Simulation summary

crystal  case  method  remark  result
*AlH3 → *AlH2 + *H on the Al/Rh-terminated RhAl(110) facet  -  rev-vdW-DF2  -  length of the breaking Al-H bond in the transition state 2.45 Å; rigid-slab imaginary frequency at the first-order saddle point, given as a positive number 331 cm-1; net QTAIM charge on the adsorbate in the transition state 0.72 e; ΔE_ZPE‡ for the forward reaction -0.04 eV
amorphous SiO2 film surface with an areal OH density of 4.1/nm²  inhibitor layer of butylamine (bound by BuNH2 + OH* → C4H10N* + H2O), 1.45 nm² periodic slab model  ωB97M-V//r2SCAN+rVV10  r2SCAN+rVV10 missed its lab check on layers' densities and losses; one patch of a glass that a learned potential made; the full layer is unfavourable at 200 °C and 100 Pa; the slab has a lower form; this layer may not form  saturated surface coverage, with filling stopped when sites run out or the energy gain per further molecule is more than 0.6 eV below that of the first 3.4 molecules per nm²